DFT results

Q: What does r2SCAN give for Ti5N4 (space group No. 87) (remark: the magnetic order is undecided)?
A: The largest atom-resolved magnetic moment is 0.15 Bohr magnetons, the spontaneous magnetization is 0.00 T, the magnitude of the spin polarization at the Fermi level is 0.00 % and the ferromagnetic stabilization energy relative to the lowest competing magnetic order is -3 meV per magnetic atom.

Q: What does r²SCAN+U give for Mn7O8(PO4) (space group No. 142)?
A: The largest atom-resolved magnetic moment is 4.29 Bohr magnetons, the spontaneous magnetization is 1.63 T, the magnitude of the spin polarization at the Fermi level is 100 % and the ferromagnetic stabilization energy relative to the lowest competing magnetic order is 15 meV per magnetic atom.

Task: estimate the HSE06 result for Bi2Pa2NpHfO12 (space group No. 6) (remark: the magnetic order is undecided).
Answer: largest atom-resolved magnetic moment 2.58 Bohr magnetons, spontaneous magnetization 0.15 T and ferromagnetic stabilization energy relative to the lowest competing magnetic order 0.0 meV per magnetic atom

Task: estimate the r2SCAN result for Co5Ni (space group No. 189).
Answer: largest atom-resolved magnetic moment 1.91 Bohr magnetons, spontaneous magnetization 1.75 T, magnitude of the spin polarization at the Fermi level 69 % and ferromagnetic stabilization energy relative to the lowest competing magnetic order 144 meV per magnetic atom

Task: estimate the r²SCAN+U result for AgFe4F14 (space group Pnnm).
Answer: largest atom-resolved magnetic moment 4.09 Bohr magnetons, spontaneous magnetization 0.00 T and ferromagnetic stabilization energy relative to the lowest competing magnetic order -104 meV per magnetic atom

Q: What does r2SCAN give for Ba2SrGe2 (space group No. 14) (remark: the magnetic order is undecided)?
A: The largest atom-resolved magnetic moment is 0.09 Bohr magnetons, the spontaneous magnetization is 0.01 T and the magnitude of the spin polarization at the Fermi level is 2 %.

Q: What does r2SCAN give for MgFeAlSbTe3 (space group No. 7)?
A: The largest atom-resolved magnetic moment is 3.42 Bohr magnetons, the spontaneous magnetization is 0.00 T, the magnitude of the spin polarization at the Fermi level is 0.00 % and the ferromagnetic stabilization energy relative to the lowest competing magnetic order is -241 meV per magnetic atom.

Task: estimate the r2SCAN result for CoZn (space group P4/mmm).
Answer: largest atom-resolved magnetic moment 1.82 Bohr magnetons, spontaneous magnetization 0.00 T, magnitude of the spin polarization at the Fermi level 0.00 % and ferromagnetic stabilization energy relative to the lowest competing magnetic order -33 meV per magnetic atom

Task: estimate the r2SCAN result for BaCr5Fe3 (space group Amm2) (remark: the magnetic order is undecided).
Answer: largest atom-resolved magnetic moment 2.95 Bohr magnetons, spontaneous magnetization 0.00 T and magnitude of the spin polarization at the Fermi level 0.00 %

Q: What does r2SCAN give for Fe3CoAl4 (space group Cmmm)?
A: The largest atom-resolved magnetic moment is 2.03 Bohr magnetons, the spontaneous magnetization is 0.00 T and the magnitude of the spin polarization at the Fermi level is 0.00 %.

Task: estimate the r2SCAN result for Zn3MoO5 (space group No. 1) (remark: the magnetic order is undecided).
Answer: largest atom-resolved magnetic moment 0.71 Bohr magnetons, spontaneous magnetization 0.03 T, magnitude of the spin polarization at the Fermi level 81 % and ferromagnetic stabilization energy relative to the lowest competing magnetic order -4 meV per magnetic atom

Q: What does r2SCAN give for WMnB (space group Pnma)?
A: The largest atom-resolved magnetic moment is 1.92 Bohr magnetons, the spontaneous magnetization is 0.70 T, the magnitude of the spin polarization at the Fermi level is 12 % and the ferromagnetic stabilization energy relative to the lowest competing magnetic order is 64 meV per magnetic atom.